Crystal & Space group & Theory & Result \\
\hline
K6CdO4 & P63mc & r²SCAN with independent particles and HSE06's gap & ε$_∞$ (IPA) 3.08; Abbe coefficient 13.2; difference in optical absorption threshold between polarizations 0.02 eV; theoretical maximum solar cell efficiency for a film 500 nm thick 4.0 %; optical absorption coefficient α at 589 nm 0.00 per μm \\
Ga$_2$Se$_2$S & No. 44 & r²SCAN+rVV10 with independent particles and r²SCAN+rVV10's gap & ε$_∞$ (IPA) 6.98; difference in optical absorption threshold between polarizations 0.49 eV \\